{"compound": "Gd-doped m-Hf0.5Zr0.5O2 (P21/c), 6.25 cat% Gd, with 1.56% compensating O vacancies", "system": "on a (001) polar-phase template at -2% epitaxial strain, in its own energetically favored orientation, one Hf15Zr15Gd2O63 quasirandom configuration", "method": "DFT-LDA", "remark": "not checked against measurements", "energy relative to the polar Pca21 film [meV per formula unit]": -11.2}
{"compound": "α-aluminium oxide", "system": "fluorine atom occupying an oxygen lattice site (F_O), q = -1, F relaxed off-site to a vacancy–interstitial-like geometry, no electron–phonon scattering, defect density 1e20 cm⁻³", "method": "PBEsol (partly with r2SCAN force constants) + T-matrix and Boltzmann transport", "remark": "the same calculation in r2SCAN missed its lab check on dopants that give free carriers; the defect's scattering is probably a little low", "mean phonon-defect scattering rate (2 THz) [ns⁻¹]": 12, "mean phonon-defect scattering rate (3 THz) [ns⁻¹]": 300, "mean phonon-defect scattering rate (4 THz) [ns⁻¹]": 210, "mean phonon-defect scattering rate (6 THz) [ns⁻¹]": 150, "mean phonon-defect scattering rate (8 THz) [ns⁻¹]": 140, "mean phonon-defect scattering rate (12 THz) [ns⁻¹]": 170}
{"compound": "NH2/NH-terminated amorphous Si3N4 (4.3 NH2/nm², 4.3 NH/nm²)", "system": "reaction N-H* + Hf(NMe2)4 → N-Hf(NMe2)3* + HNMe2 (Hf(NMe2)4 = tetrakis(dimethylamido)hafnium) at a full inhibitor layer of CF3COOH (bound by CF3COOH + NH2* → C2O2F3* + NH3; 3.4 per nm²), surface cell area 1.16 nm², p = 10 Pa", "method": "transition-state theory on ωB97M-V//r2SCAN+rVV10", "remark": "not checked against measurements; its edge-sharing tetrahedra may be unusually reactive; one patch of a glass that a learned potential made; the slab has a lower form; with estimated vibrations", "Arrhenius activation energy of the reaction from the adsorbed state (250 °C) [eV]": 1.48, "log10 of the rate constant of the reaction from the adsorbed state in s⁻¹ (250 °C)": -5.0, "log10 of the reverse rate constant in s⁻¹ (250 °C)": 9.3, "log10 of the reaction probability per collision (250 °C)": -16.6}
{"compound": "gaseous ReI3", "system": "name: rhenium triiodide", "method": "ωB97M-V//ωB97X-D3(BJ)", "I 5p share of the orbital emptied by vertical ionization [%]": 52, "Re 5d share of the orbital emptied by vertical ionization [%]": 44, "root-mean-square radius of the orbital emptied by vertical ionization [Å]": 2.3}
{"compound": "Cl⁺ fragment ion production via e⁻ + TaCl3Br → TaCl2Br + Cl⁺ + 2e⁻ in the gas phase", "method": "PBE0-D3(BJ)//ωB97X-D3(BJ)", "remark": "not checked against measurements; a ground state's spin is unsure", "thermochemical threshold energy at 0 K [eV]": 17.43}
{"compound": "amorphous phase of In-Ga-Zn-O with 2:1:1 cation stoichiometry", "system": "In atom (neighbours O at 2.04, 2.14, 2.15, 2.33 and 2.38 Å; nearest metal Ga at 3.22 Å; 4.68 Å from the defect) at interstitial H (charge 0; as H on metal; nearest metals In at 1.9 Å, Ga at 2.5 Å, In at 3.0 Å, Zn at 3.2 Å and In at 3.3 Å)", "method": "LAK on r2SCAN geometries", "remark": "a learned potential made the glass; the structure isn't a minimum in HSE06; the isotropic part lacks core polarization; this form is never the stable one in HSE06", "isotropic ¹¹⁵In hyperfine coupling [MHz]": -61.4, "principal ¹¹⁵In hyperfine value (smallest in size) [MHz]": -59.9, "principal ¹¹⁵In hyperfine value (middle in size) [MHz]": -62.0, "principal ¹¹⁵In hyperfine value (largest in size) [MHz]": -62.3}
{"compound": "β-gallia", "system": "gold atom occupying a gallium lattice site (Au_Ga), 4i lattice site bonded to 6 O, mean bond length 2.00 Å, formation energies referenced to the elements in their standard phases", "method": "rev-vdW-DF2 with HSE06 band edges", "remark": "not checked against measurements", "formation energy with Fermi level in mid gap [eV]": 6.22, "most stable charge with Fermi level in mid gap [e]": 1}
{"compound": "dissociation of H from adsorbed SiH2OC(CF3)(CHC(CF3)(O)), leaving SiHOC(CF3)(CHC(CF3)(O))* with H* also adsorbed, at Cu(111)", "method": "RPBE//rev-vdW-DF2", "remark": "not checked against measurements", "reaction energy (each species adsorbed separately) [eV]": 0.93}
{"compound": "bare Mo(110)", "system": "reaction Mo(MeCp)(CO)2(NO) → O* + C8H7MoNO2* (Mo(MeCp)(CO)2(NO) = dicarbonyl(methylcyclopentadienyl)(nitrosyl)molybdenum) at a full inhibitor layer of bis(dimethylamino)dimethylsilane (bound by SiMe2(NMe2)2 → SiC6H17N2* + ½ H2; 2.0 per nm²), 1.54 nm² cell", "method": "optB88-vdW//r2SCAN+rVV10", "remark": "not checked against measurements; a spectator ligand has slipped on or left its metal; the inhibitors move aside, over an unknown barrier", "reaction energy (from the separated reactants to the adsorbed products) [eV]": -2.97}
{"compound": "the reaction HN(CH3)2* → CH3NHCH2* + H* on W(110)", "method": "RPBE//rev-vdW-DF2", "activation barrier from the adsorbed reactant [eV]": 0.74, "energy of the transition state relative to the gas-phase reactant [eV]": 0.18}
{"compound": "elementary step CH2CCH* → CH2C* + CH* on RhAl(110) with mixed Al/Rh termination", "method": "r2SCAN+rVV10//rev-vdW-DF2", "remark": "the same calculation in rev-vdW-DF2 missed its lab check", "activation barrier from the adsorbed reactant [eV]": 1.89}
{"compound": "titanium trialuminide(103) surface", "space_group": "I4/mmm, tetragonal", "system": "outer planes as cut: Al/Ti/Al/Al at depths of 0.0/0.6/1.1/1.7 Å, axes: 3.8 × 3.8 × 8.6 Å", "method": "r2SCAN+rVV10//rev-vdW-DF2", "remark": "not checked against measurements", "surface energy (at mid-range chemical potentials) [J/m2]": 2.5}